{"compound": "pentatitanium trisilicide", "space_group": "No. 193", "system": "W_Ti defect, most favorable crystallographically distinct site, rich conditions limited only by the pure elements or spontaneous vacancies, no other intermetallics or compounds included", "method": "r²SCAN", "remark": "not checked against measurements", "solution energy (Ti-rich, W from bulk W) [eV]": 0.50, "solution energy (Si-rich, W from bulk W) [eV]": -0.80}
{"compound": "an extra Sc atom in amorphous Si3N4", "system": "charge +3, Fermi level at mid-gap, mean over cells' lowest sites", "method": "r2SCAN+rVV10 on r2SCAN geometries", "remark": "not checked against measurements; a learned potential made the glass; the guest binds to a flaw of the glass in some cells; the glass settled further in some cells", "solution energy (against bulk Sc) [eV]": -0.55, "solution energy (against a free Sc atom) [eV]": -4.74}
{"compound": "a-Si:H with C_H = 10 at.% (simulation cell: H12Si108)", "system": "one NH3 molecule, most favorable site in one cell, center to nearest glass atom 1.62 Å before insertion, shortest contact after insertion 1.90 Å for N–Si", "method": "rev-vdW-DF2 on r2SCAN+rVV10 geometries", "remark": "not checked against measurements; a learned potential made the glass; bonds of the glass change", "solution energy (from the free gas, negative if bound) [eV]": -0.92}
{"compound": "molybdenum", "space_group": "No. 229", "system": "Si_Mo defect", "method": "optB86b-vdW on r2SCAN geometries", "remark": "not checked against measurements", "solution energy (against bulk Si) [eV]": -0.57}
{"compound": "aluminum", "space_group": "No. 225", "system": "vacancy-trapped nitrogen, N neighboring 4 Al, incl. vacancy formation, μ_N from N2(g)", "method": "RPBE on rescaled r2SCAN geometries", "remark": "not checked against measurements; a site further from the vacancy may bind it more", "solution energy (without zero-point energy) [eV]": 0.26, "solution energy (with zero-point energy from r2SCAN) [eV]": 0.29}
{"compound": "interstitial Mg atom in OSG (SiCOH) with two methyl groups per three Si atoms", "system": "charge state q = 0, lowest-energy site per supercell, averaged over supercells", "method": "DD-PBE0 on r2SCAN geometries", "remark": "not checked against measurements; the glass is a bond-switching model", "solution energy (against a free Mg atom) [eV]": -0.36}
{"compound": "Au atom inserted into amorphous W2C", "system": "starting positions at the largest voids, after relaxation, mean over sites", "method": "r²SCAN", "remark": "not checked against measurements; a learned potential made the glass; the glass settled further at some sites", "solution energy (against bulk Au) [eV]": 2.20}
{"compound": "Mg atom inserted into amorphous Zr2Al2O7", "system": "+2 charge state, Fermi level at the middle of the gap, averaged over supercells using the most stable site in each", "method": "r²SCAN", "remark": "not checked against measurements; a learned potential made the glass", "solution energy (against bulk Mg) [eV]": -2.84, "solution energy (against a free Mg atom) [eV]": -4.55}
{"compound": "extra Tl atom in organosilicate glass (SiCOH) with CH2 as a quarter of its bridges", "system": "+1 charge state, Fermi level at the middle of the gap, averaged over supercells using the most stable site in each", "method": "PBEsol on r2SCAN geometries", "remark": "not checked against measurements; the glass is a bond-switching model", "solution energy (against bulk Tl) [eV]": 0.85, "solution energy (against a free Tl atom) [eV]": -1.53}
{"compound": "organosilicate glass (SiCOH) with one methyl group to three Si (modelled as Si30C10O55H30)", "system": "one NH3 molecule, at one cell's lowest site, centred 2.63 Å from the nearest atom of the undisturbed glass, closest contact H to O 2.51 Å", "method": "r2SCAN+rVV10", "remark": "not checked against measurements; the glass is a bond-switching model", "solution energy (from the free gas, negative if bound) [eV]": -0.45, "zero-point correction to the solution energy [eV]": 0.05}
{"compound": "scandium trialuminide", "space_group": "No. 221", "system": "Cl bound to the Al vacancy, Cl coordinated by 8 Al and 4 Sc, vacancy formation energy included, Cl from HCl releasing H2, removed Al referenced to elemental Al", "method": "PBEsol on rescaled r2SCAN geometries", "remark": "not checked against measurements", "solution energy (without zero-point energy) [eV]": 2.17, "solution energy (with zero-point energy from r2SCAN) [eV]": 2.14}
{"compound": "In atom inserted into amorphous Ta2O5", "system": "+1 charge state, Fermi level at the middle of the gap, averaged over supercells using the most stable site in each", "method": "PBEsol on r2SCAN geometries", "remark": "not checked against measurements; a learned potential made the glass", "solution energy (against bulk In) [eV]": -0.39, "solution energy (against a free In atom) [eV]": -3.12}